{"formula": "Au₄PtY₅", "sg": "P4/mmm", "case": "(110) facet, thickness t = 10.0 Å", "xc": "HSE06", "WF [eV]": 3.27}
{"formula": "Cu₅Ni", "sg": "P-3m1", "case": "(10-10) facet, thickness t = 4.3 Å", "xc": "LDA", "WF [eV]": 4.83}
{"formula": "MoPd4", "sg": "R-3m", "case": "(10-11) surface, 9.5 Å film", "xc": "HSE03", "WF [eV]": 4.66}
{"formula": "Pb₃Ba", "sg": "R-3m", "case": "(0001) facet, thickness t = 5.7 Å", "xc": "PBEsol", "WF [eV]": 2.74}